First-principles data

## LiIn3 (space group Pm-3m, cubic)
revTPSS results
DOS within ~0.4 eV of EF: 0.385 states/eV per atom

## CoNi2Si6 (space group P-3m1, trigonal), neutral Si on the Co site (SiCo), 36-atom cell
DFT (PBE) results
DOS within ~0.4 eV of EF: 0.301 states/eV per atom

## Ag5CuSn2 (space group Pmm2, orthorhombic), substitutional Ge on the Sn site (GeSn) (site 1 of 2), 25% Ge
DFT (r2SCAN) results
remark: doubtful
DOS within ~0.4 eV of EF: 0.239 states/eV per atom

## CrTiHfN3 (space group Imm2, orthorhombic), neutral Cr vacancy defect (VCr), 30-atom cell
r2SCAN+rVV10 results
DOS within ~0.4 eV of EF: 0.287 states/eV per atom
spin polarisation in the vicinity of the Fermi level: -11.42 %
net spin magnetic moment per cell: 8.805 μB
maximum spin magnetic moment on a single atom: 2.330 μB